{"compound": "ScTa5Nb10C8", "space_group": "No. 8", "system": "dopants far apart", "method": "HISS", "remark": "doubtful: it includes the strain energy of another functional's geometry", "E_int of the pair (< 0 for attraction) [eV]": 0.117}
{"compound": "WCr", "space_group": "No. 74", "system": "(001) facet, t_film = 8.5 Å", "method": "PET-OMat-S (machine-learned potential)", "specific surface energy [J/m2]": 3.12}
{"compound": "AlSb", "space_group": "No. 136", "system": "(100) facet, t_film = 15.0 Å", "method": "PBEsol+D3(BJ)", "remark": "doubtful: it includes the strain energy of another functional's geometry", "specific surface energy [J/m2]": 0.58}
{"compound": "CoNi3Cu2", "space_group": "No. 31", "system": "(100) facet, t_film = 7.4 Å", "method": "EAM (force field)", "specific surface energy [J/m2]": 1.94}
{"compound": "Sc2Zn", "space_group": "No. 139", "system": "(100) facet, t_film = 8.1 Å", "method": "GGA-PBEsol", "electron work function [eV]": 3.40}
{"compound": "ordered InGaS1.5Te1.5", "system": "2D sheet", "method": "GGA-PBEsol", "remark": "doubtful", "E_vac − E_VBM [eV]": 4.94}
{"compound": "ordered PbSe0.75Te0.25", "space_group": "No. 65", "system": "neutral selenium-on-lead antisite (Se_Pb) (next to 4 Se and 2 Te), 32-atom simulation cell, with respect to the elemental phases", "method": "optB88-vdW", "formation energy [eV]": 2.10}
{"compound": "ScPtAgIn", "space_group": "No. 216", "system": "(110) facet, t_film = 9.3 Å", "method": "PET-MAD-S 1.6 (machine-learned potential)", "specific surface energy [J/m2]": 1.12}
{"compound": "Nb14WZn", "space_group": "No. 123", "system": "neutral interstitial hydrogen (H_i), 32-atom simulation cell, with respect to the elemental phases", "method": "vdW-DF3-opt1", "remark": "doubtful: it includes the strain energy of another functional's geometry", "formation energy [eV]": -0.48}
{"compound": "LaZn2GaGe", "space_group": "Cmme", "system": "Al substituting for Ge, 1 in 6", "method": "r²SCAN", "substitutional energy [eV]": 0.38}
{"compound": "Sc5N4", "space_group": "R-3m", "system": "P substituting for N (site 1 of 2), 25% P", "method": "r²SCAN", "cell parameter a [Å]": 3.308, "c-axis length [Å]": 41.15, "doped-site bond distance d_avg, averaged over the 6 nearest neighbours [Å]": 2.533, "ΔV_atom/V_atom [%]": 11.70}
{"compound": "Ti5As2S", "space_group": "No. 55", "system": "selenium dopant on a sulfur site (Se_S), sublattice concentration 1/4", "method": "LAK", "density of electronic states g(E) within roughly 0.4 eV on either side of the Fermi level [states/eV per atom]": 0.655}